TiCo5Al4 (P4/mmm), (101) surface, 5.6 Å film by r²SCAN (remark: doubtful) → average DOS within approximately ±0.2 eV of the Fermi level 0.477 states/eV per atom, near-E_F spin polarization -0.04 %, maximum local spin moment 1.786 μ_B
Au4SrBa, (100) film, about 7 Å thick ({11-20} on the underlying hexagonal axes), with Ag for the outermost Au by vdW-DF-C09 → average DOS within approximately ±0.2 eV of the Fermi level 0.312 states/eV per atom
Ti5Ni7 (P-3m1), Cu substituting for Ni (12-fold site), 1 in 21 by HSE03 → average DOS within approximately ±0.4 eV of the Fermi level 0.901 states/eV per atom
Ta2Ba4O9 (P63/m), substitutional Se on the O site (4-fold site), 1 in 18 by r2SCAN+rVV10 → substitutional energy 2.5 eV
AgRbCsP (Ama2) by GGA-PBEsol → transverse acoustic velocity v_T in polycrystalline form 1.335 km/s, Debye temperature from elastic constants 140.4 K
HfSrO3 (R-3), neutral O vacancy, 30-atom cell by vdW-DF2 → theoretical largest energy gap near the Fermi level 2.708 eV, theoretical energy of the lowest unoccupied state relative to the highest occupied state 1.325 eV; vs measured: undoped HfSrO3 (cubic perovskite, Pm-3m): band gap 6.1 eV
Al7Ti (Fm-3m), neutral O at an interstitial site, 32-atom cell by r²SCAN → largest displacement of a host atom 0.222 Å
SnBr2(10-10) surface (P63/m), 14.3 Å film by r²SCAN → surface energy per unit area 0.1 J/m²
B2 UAs, substitutional Pb on the As site, 1 in 16 by GGA-PBEsol → average DOS within approximately ±0.4 eV of the Fermi level 2.269 states/eV per atom, near-E_F spin polarization 73.50 %, net spin magnetisation per cell 42.39 μ_B, maximum local spin moment 2.216 μ_B
Ni2MgSi2 (I4/mmm), substitutional Ge on the Si site, 1 in 10 by HSEsol → average DOS within approximately ±0.4 eV of the Fermi level 0.376 states/eV per atom
Ge8SSe7 (Pm), substitutional I on the Se site (site 3 of 5), 1 in 14 by DFT-LDA (remark: doubtful: it includes the strain energy of another functional's geometry) → substitutional energy 0.4 eV
CaMnCl4 (P2/m), sheet, 1 layer by r2SCAN+rVV10 → VBM depth below vacuum 7.0 eV